First-principles data

crystal	case	theory	remark	ε(+2/+1) − E_VBM, In0.5Ga0.5As [eV]
As_Al near the interface of Al2O3-capped, cation-terminated In0.5Ga0.5As(001)	2.1 Å into the amorphous Al2O3 from interface 1, the upper cation-terminated (001) face of In0.5Ga0.5As against Al2O3, at a site bonded to 6 O	TASK	one site in one model; a metastable level in HSE06; the same calculation in HSE06 missed its lab check	0.68